DFT results

At the HSE06-D3(BJ)//r2SCAN+rVV10 level, a neutral C atom on Ge's site in H-covered Ge(111) (1.25 nm² cell) (remark: r2SCAN+rVV10 missed its lab check) shows a segregation energy from the eighth atomic layer to the top atomic layer (negative if favourable) of -1.34 eV, a segregation energy from the eighth atomic layer to the second atomic layer (negative if favourable) of -0.62 eV, a segregation energy from the eighth atomic layer to the third atomic layer (negative if favourable) of -0.27 eV and a segregation energy from the eighth atomic layer to the fourth atomic layer (negative if favourable) of -0.07 eV.
According to HSE06-D3(BJ)//r2SCAN+rVV10, a neutral P atom on Ge's site in Ge(111):H (in-plane supercell area 1.25 nm²) (remark: r2SCAN+rVV10 missed its lab check) has a segregation energy from the eighth atomic layer to the top atomic layer (negative if favourable) of -0.21 eV, a segregation energy from the eighth atomic layer to the second atomic layer (negative if favourable) of -0.08 eV, a segregation energy from the eighth atomic layer to the third atomic layer (negative if favourable) of -0.06 eV, a segregation energy from the eighth atomic layer to the fourth atomic layer (negative if favourable) of 0.00 eV and a segregation energy from the eighth atomic layer to the top atomic layer, with that site's H gone to the gas as ½ H2 (negative if favourable) of -0.96 eV.
At the rev-vdW-DF2//r2SCAN+rVV10 level, a neutral Al atom on Si's site in Si(111):H (in-plane supercell area 1.15 nm²) (remark: r2SCAN+rVV10 missed its lab check) shows a segregation energy from the eighth atomic layer to the top atomic layer (negative if favourable) of 0.09 eV, a segregation energy from the eighth atomic layer to the second atomic layer (negative if favourable) of 0.09 eV, a segregation energy from the eighth atomic layer to the third atomic layer (negative if favourable) of -0.04 eV, a segregation energy from the eighth atomic layer to the fourth atomic layer (negative if favourable) of 0.00 eV and a segregation energy from the eighth atomic layer to the top atomic layer, with that site's H gone to the gas as ½ H2 (negative if favourable) of 0.17 eV.
At the rev-vdW-DF2//r2SCAN+rVV10 level, a neutral Bi atom on As's site in clean GaAs(001)-c(4×4)β surface (in-plane supercell area 1.28 nm²) (remark: r2SCAN+rVV10 missed its lab check) shows a segregation energy from the eighth atomic layer to the top atomic layer (negative if favourable) of -1.35 eV, a segregation energy from the eighth atomic layer to the second atomic layer (a fourfold site next to two anions) (negative if favourable) of -0.59 eV, a segregation energy from the eighth atomic layer to the second atomic layer (a threefold site next to one anion) (negative if favourable) of -0.96 eV, a segregation energy from the eighth atomic layer to the fourth atomic layer (negative if favourable) of -0.24 eV and a segregation energy from the eighth atomic layer to the sixth atomic layer (negative if favourable) of 0.03 eV.
At the HSE06-D3(BJ)//r2SCAN+rVV10 level, a neutral Sb atom on Si's site in Si(111):H (in-plane supercell area 1.15 nm²) (remark: r2SCAN+rVV10 missed its lab check) shows a segregation energy from the eighth atomic layer to the top atomic layer (negative if favourable) of 0.51 eV, a segregation energy from the eighth atomic layer to the second atomic layer (negative if favourable) of 0.17 eV, a segregation energy from the eighth atomic layer to the third atomic layer (negative if favourable) of 0.04 eV, a segregation energy from the eighth atomic layer to the fourth atomic layer (negative if favourable) of 0.03 eV and a segregation energy from the eighth atomic layer to the top atomic layer, with that site's H gone to the gas as ½ H2 (negative if favourable) of -0.85 eV.
According to RPBE//r2SCAN+rVV10, a neutral P atom on As's site in bare GaAs(001)c(4×4)α slab (in-plane supercell area 1.28 nm²) (remark: r2SCAN+rVV10 missed its lab check) has a segregation energy from the eighth atomic layer to the top atomic layer (negative if favourable) of 0.35 eV, a segregation energy from the eighth atomic layer to the second atomic layer (a fourfold site) (negative if favourable) of 0.05 eV, a segregation energy from the eighth atomic layer to the second atomic layer (a fourfold site next to two anions) (negative if favourable) of 0.13 eV, a segregation energy from the eighth atomic layer to the second atomic layer (a threefold site) (negative if favourable) of 0.22 eV, a segregation energy from the eighth atomic layer to the second atomic layer (a threefold site next to one anion) (negative if favourable) of 0.24 eV and a segregation energy from the eighth atomic layer to the fourth atomic layer (negative if favourable) of -0.05 eV.
According to rev-vdW-DF2//r2SCAN+rVV10, a neutral Sn atom on C's site in H-covered diamond(111) (A_cell = 0.88 nm²) (remark: r2SCAN+rVV10 missed its lab check; includes a rearrangement of the surface) has a segregation energy from the eighth atomic layer to the top atomic layer (negative if favourable) of -6.69 eV, a segregation energy from the eighth atomic layer to the second atomic layer (negative if favourable) of -4.16 eV, a segregation energy from the eighth atomic layer to the third atomic layer (negative if favourable) of -1.75 eV and a segregation energy from the eighth atomic layer to the fourth atomic layer (negative if favourable) of -0.34 eV.
At the HSE06-D3(BJ)//r2SCAN+rVV10 level, a neutral Sb atom on Ge's site in Ge(111):H (in-plane supercell area 1.25 nm²) (remark: r2SCAN+rVV10 missed its lab check) shows a segregation energy from the eighth atomic layer to the top atomic layer (negative if favourable) of 0.34 eV, a segregation energy from the eighth atomic layer to the second atomic layer (negative if favourable) of 0.14 eV, a segregation energy from the eighth atomic layer to the third atomic layer (negative if favourable) of 0.07 eV, a segregation energy from the eighth atomic layer to the fourth atomic layer (negative if favourable) of 0.04 eV and a segregation energy from the eighth atomic layer to the top atomic layer, with that site's H gone to the gas as ½ H2 (negative if favourable) of -1.31 eV.
At the HSE06-D3(BJ)//r2SCAN+rVV10 level, a neutral Sb atom on As's site in bare GaAs(001)c(4×4)α slab (in-plane supercell area 1.28 nm²) (remark: r2SCAN+rVV10 missed its lab check) shows a segregation energy from the eighth atomic layer to the top atomic layer (negative if favourable) of -0.65 eV, a segregation energy from the eighth atomic layer to the second atomic layer (a fourfold site) (negative if favourable) of -0.07 eV, a segregation energy from the eighth atomic layer to the second atomic layer (a fourfold site next to two anions) (negative if favourable) of -0.40 eV, a segregation energy from the eighth atomic layer to the second atomic layer (a threefold site) (negative if favourable) of -0.32 eV, a segregation energy from the eighth atomic layer to the second atomic layer (a threefold site next to one anion) (negative if favourable) of -0.47 eV and a segregation energy from the eighth atomic layer to the fourth atomic layer (negative if favourable) of -0.12 eV.
According to rev-vdW-DF2//r2SCAN+rVV10, a neutral Si atom on Ge's site in Ge(111):H (in-plane supercell area 1.25 nm²) (remark: r2SCAN+rVV10 missed its lab check) has a segregation energy from the eighth atomic layer to the top atomic layer (negative if favourable) of -0.16 eV, a segregation energy from the eighth atomic layer to the second atomic layer (negative if favourable) of -0.02 eV, a segregation energy from the eighth atomic layer to the third atomic layer (negative if favourable) of -0.01 eV and a segregation energy from the eighth atomic layer to the fourth atomic layer (negative if favourable) of 0.00 eV.